crystal & space group & system & method & remark & result \\
\hline
MnV(PO4)2F2 & P-1 & - & r²SCAN+U & - & rms displacement along one axis at 298 K (Mn) 0.076 Å; rms displacement along one axis at 298 K (V) 0.074 Å; rms displacement along one axis at 298 K (P) 0.072 Å; rms displacement along one axis at 298 K (O) 0.095 Å; rms displacement along one axis at 298 K (F) 0.103 Å \\
WCr2Rh9 & R3m & - & r²SCAN with spin–orbit coupling & - & magnetic anisotropy constant -0.22 MJ/m³; magnetic anisotropy energy -0.12 meV per magnetic atom \\
K2LiAlH6 & R-3m & interstitial Al, in equilibrium with the phases into which the crystal would decompose & r²SCAN with HSE06 band edges & - & formation energy with Fermi level in mid gap 2.70 eV \\
RbBe2MoF8 & R-3 & - & r²SCAN with spin–orbit coupling & - & magnetic anisotropy constant -0.33 MJ/m³; magnetic anisotropy energy -0.34 meV per magnetic atom \\
PdGeO4 & C2/m & Cl_{O}, 4i site at (0.11, 0, 0.38), in equilibrium with the host's decomposition products & r²SCAN+rVV10 with HSE06 band edges & further charges may be stable & formation energy with Fermi level at valence band top (charge +1) 0.22 eV \\
BaCaGa & C2/m & - & DFT-r2SCAN & - & plasma frequency 2.64 eV; rms Fermi velocity 4.36 ×10⁵ m/s; resistivity times mean free path 33.0 ×10⁻¹⁶ Ω m²; lowest plasma frequency 1.42 eV; highest plasma frequency 3.62 eV; resistivity times mean free path along best axis 19.0 ×10⁻¹⁶ Ω m² \\
CaMnIn2Cl6 & R-3 & - & r²SCAN with spin–orbit coupling & - & orbital moments (spins along c, Mn) 0.004 μB; orbital moments (spins along a, Mn) 0.004 μB \\
GdPd2Si2 & I4/mmm & - & DFT-r2SCAN & - & width of hyperbolic range 0.00 eV \\
Rb3NaHg2H8 & P-3m1 & - & DFT-r2SCAN & - & quadrupole coupling size (Hg) 203 MHz; highest NQR line (Hg) 102 MHz \\
TaRh2Au & Pmmn & - & DFT-r2SCAN & - & field gradient Vzz (Au) 5.50 ×10²¹ V/m²; field gradient's asymmetry (Au) 0.81; quadrupole coupling size (Au) 72.8 MHz; highest NQR line (Au) 40.2 MHz \\
BaNiIrO6 & P312 & - & r²SCAN+U & - & field gradient Vzz (Ir) 10.4 ×10²¹ V/m²; field gradient's asymmetry (Ir) 0.07; quadrupole coupling size (Ir) 205 MHz; highest NQR line (Ir) 102 MHz \\
cubic GaP(100) on top of cubic CuCl(100), fit 2 & - & - & r²SCAN+rVV10 with dielectric-dependent hybrid r²SCAN band edges & not checked against measurements & valence offset (film less substrate) 0.09 eV \\